First-principles data

According to PBEsol+D4, a 2D sheet of AuHO2 (remark: without LO-TO splitting) has a highest-frequency Γ mode without LO–TO splitting of 1434 cm-1.

According to GGA-PBE, AuIn intermetallic [#123] (under uniaxial strain of +2% in the [001] direction) (remark: without LO-TO splitting) has a highest-frequency Γ mode without LO–TO splitting of 81 cm-1.

At the r2SCAN meta-GGA level, aluminum gallium nitride (Al5GaN6) [#156] shows a computed energy gap of 4.04 eV.

According to PBE+D3(BJ), AgH4SbO4 [P2/m] has a computed energy gap of 0.82 eV.

According to r2SCAN meta-GGA, TiSiO4 [#65] has a computed energy gap of 1.46 eV.

According to GGA-PBEsol, Ge3SnZr2O9 [#65] (12 GPa) (remark: doubtful) has a hole effective mass mh* harmonically averaged over directions of 1.399 m₀.

At the r2SCAN+D4 level, ordered Mg0.2Zn0.8O [#12] shows a CBM effective mass of 0.25 m₀.

At the GGA-PBEsol level, ScAl2 [Fd-3m] (on the lattice of DyAl2) (remark: doubtful) shows a ⟨dNN⟩ of 2.913 Å and a mean bond length between the Sc site and its 16 nearest neighbours of 3.266 Å.